First-principles data

Within r²SCAN, La₈RuRh₂ in C2/m is found to have a plasma frequency of 2.03 eV, a rms Fermi velocity of 2.34 ×10⁵ m/s, a resistivity times mean free path of 30.2 ×10⁻¹⁶ Ω m², a lowest plasma frequency of 1.84 eV, a highest plasma frequency of 2.19 eV and a resistivity times mean free path along best axis of 26.0 ×10⁻¹⁶ Ω m². Within r²SCAN, ScZnAlGe₂ in P3m1 is found to have a plasma frequency of 2.70 eV, a rms Fermi velocity of 5.37 ×10⁵ m/s, a resistivity times mean free path of 40.5 ×10⁻¹⁶ Ω m², a lowest plasma frequency of 2.26 eV, a highest plasma frequency of 2.90 eV and a resistivity times mean free path along best axis of 34.0 ×10⁻¹⁶ Ω m². MnNi₆Ir in P4/mmm was studied in r²SCAN, where its plasma frequency equals 5.48 eV, its rms Fermi velocity equals 3.72 ×10⁵ m/s, its resistivity times mean free path equals 8.86 ×10⁻¹⁶ Ω m², its lowest plasma frequency equals 5.47 eV, its highest plasma frequency equals 5.48 eV and its resistivity times mean free path along best axis equals 8.31 ×10⁻¹⁶ Ω m². Within r²SCAN, Ta₂NbGe in Cmcm is found to have a plasma frequency of 3.55 eV, a rms Fermi velocity of 4.25 ×10⁵ m/s, a resistivity times mean free path of 17.5 ×10⁻¹⁶ Ω m², a lowest plasma frequency of 3.25 eV, a highest plasma frequency of 3.76 eV and a resistivity times mean free path along best axis of 15.0 ×10⁻¹⁶ Ω m². Y₃Fe₇B₂ in R3̄m was studied in r²SCAN, where its plasma frequency equals 1.02 eV, its rms Fermi velocity equals 1.36 ×10⁵ m/s, its resistivity times mean free path equals 69.3 ×10⁻¹⁶ Ω m², its lowest plasma frequency equals 0.72 eV, its highest plasma frequency equals 1.13 eV and its resistivity times mean free path along best axis equals 57.2 ×10⁻¹⁶ Ω m². Y3FeGa3Ge2 in P-62m was studied in r²SCAN, where its plasma frequency equals 0.55 eV, its rms Fermi velocity equals 1.51 ×10⁵ m/s, its resistivity times mean free path equals 303 ×10⁻¹⁶ Ω m², its lowest plasma frequency equals 0.49 eV, its highest plasma frequency equals 0.64 eV and its resistivity times mean free path along best axis equals 213 ×10⁻¹⁶ Ω m². Within r²SCAN, Ca₂Ag₂Sn₃ in Cmcm is found to have a plasma frequency of 3.59 eV, a rms Fermi velocity of 5.96 ×10⁵ m/s, a resistivity times mean free path of 24.6 ×10⁻¹⁶ Ω m², a lowest plasma frequency of 2.69 eV, a highest plasma frequency of 4.54 eV and a resistivity times mean free path along best axis of 15.6 ×10⁻¹⁶ Ω m². Within r²SCAN, La₃NiCu₂ in Pnma is found to have a plasma frequency of 2.03 eV, a rms Fermi velocity of 2.04 ×10⁵ m/s, a resistivity times mean free path of 26.4 ×10⁻¹⁶ Ω m², a lowest plasma frequency of 1.75 eV, a highest plasma frequency of 2.22 eV and a resistivity times mean free path along best axis of 23.2 ×10⁻¹⁶ Ω m². Within r²SCAN, Hf2TiIn in P4/mmm is found to have a plasma frequency of 2.35 eV, a rms Fermi velocity of 3.68 ×10⁵ m/s, a resistivity times mean free path of 36.5 ×10⁻¹⁶ Ω m², a lowest plasma frequency of 1.97 eV, a highest plasma frequency of 2.51 eV and a resistivity times mean free path along best axis of 32.3 ×10⁻¹⁶ Ω m². LiCeCd₆ in P4/mmm was studied in r²SCAN, where its plasma frequency equals 3.82 eV, its rms Fermi velocity equals 5.74 ×10⁵ m/s, its resistivity times mean free path equals 21.7 ×10⁻¹⁶ Ω m², its lowest plasma frequency equals 3.37 eV, its highest plasma frequency equals 4.03 eV and its resistivity times mean free path along best axis equals 20.9 ×10⁻¹⁶ Ω m². Within r²SCAN, Pd₈In₂Al in Immm is found to have a plasma frequency of 4.88 eV, a rms Fermi velocity of 7.14 ×10⁵ m/s, a resistivity times mean free path of 15.7 ×10⁻¹⁶ Ω m², a lowest plasma frequency of 4.32 eV, a highest plasma frequency of 5.35 eV and a resistivity times mean free path along best axis of 13.7 ×10⁻¹⁶ Ω m². Within r2SCAN+U+rVV10, NaMo₂O₂Cl₆ in C2/m is found to have a plasma frequency of 1.89 eV, a rms Fermi velocity of 3.50 ×10⁵ m/s, a resistivity times mean free path of 60.6 ×10⁻¹⁶ Ω m², a lowest plasma frequency of 0.02 eV, a highest plasma frequency of 3.26 eV and a resistivity times mean free path along best axis of 21.1 ×10⁻¹⁶ Ω m². Within r²SCAN, Sr2IrPd3Ga4 in P-4m2 is found to have a plasma frequency of 4.05 eV, a rms Fermi velocity of 5.50 ×10⁵ m/s, a resistivity times mean free path of 17.6 ×10⁻¹⁶ Ω m², a lowest plasma frequency of 3.35 eV, a highest plasma frequency of 4.36 eV and a resistivity times mean free path along best axis of 14.7 ×10⁻¹⁶ Ω m². YPdCu in C2/m was studied in r²SCAN, where its plasma frequency equals 4.26 eV, its rms Fermi velocity equals 5.36 ×10⁵ m/s, its resistivity times mean free path equals 15.5 ×10⁻¹⁶ Ω m², its lowest plasma frequency equals 3.94 eV, its highest plasma frequency equals 4.72 eV and its resistivity times mean free path along best axis equals 12.7 ×10⁻¹⁶ Ω m². Within r²SCAN, LaSc₅Ru₆ in Immm is found to have a plasma frequency of 4.24 eV, a rms Fermi velocity of 4.85 ×10⁵ m/s, a resistivity times mean free path of 14.0 ×10⁻¹⁶ Ω m², a lowest plasma frequency of 3.35 eV, a highest plasma frequency of 5.13 eV and a resistivity times mean free path along best axis of 10.1 ×10⁻¹⁶ Ω m². Within r²SCAN, La₂ZnSn in Fm3̄m is found to have a plasma frequency of 3.58 eV, a rms Fermi velocity of 4.82 ×10⁵ m/s and a resistivity times mean free path of 21.6 ×10⁻¹⁶ Ω m².